DFT results

[RPBE//rev-vdW-DF2] MoI on Mo(110) with 10.7 preadsorbed N atoms per nm², A = 1.12 nm² (remark: the same calculation in rev-vdW-DF2 missed its lab check on clean surfaces; the layer rearranges into a lower form than its reference): formation energy relative to Mo(s), HI(g) and H2(g) = -1.91 eV
[DFT (PBEsol)] hexagonal Ti [P63/mmc], random distribution of interstitial hydrogen, defect-to-lattice-site ratio 6.2:100: typical nearest-neighbor distance d(H–H) = 3.04 Å, typical nearest-neighbor distance from H to Ti = 2.04 Å, typical nearest-neighbor distance d(Ti–Ti) = 2.82 Å